Computed values

When Cu3CdCa4O8 (I4/mmm) is calculated with PBEsol, the cell volume per atom is 12.1 A^3/atom.